[DFT-r2SCAN] CsPbBr2Cl (P4/mmm, No. 123): ΔHf = -1.64 eV/atom
[DFT-PBE] InGaAl3As5(11-20) surface (R3m, No. 160), 4.1 Å film: electron affinity (EA) = 3.62 eV
[SCAN] Ca2SnPBr3 (P4/mmm, No. 123): mean density of states in a window of roughly ±0.4 eV centred on EF = 0.096 states/eV per atom
[PET-MAD-S 1.6 (machine-learned potential)] Zr3CN2 (I4/mmm), (001) surface, 6.9 Å film: E_surf = 1.37 J/m²